DFT results

Crystal  Symmetry  Case  Theory  Density of states within about 0.2 eV of the Fermi energy [states/eV per atom]
In<sub>4</sub>AuPt  R-3m, rhombohedral  -  PBE  0.344
IrCo<sub>2</sub>Si<sub>6</sub>  Immm, orthorhombic  -  RPBE  0.353
ThP<sub>2</sub>  P4/nmm, tetragonal  at the lattice parameters of ThAs<sub>2</sub>  PBEsol  0.403
Al<sub>2</sub>Cr<sub>3</sub>TiC<sub>2</sub>  P3m1, trigonal  -  AM05  0.586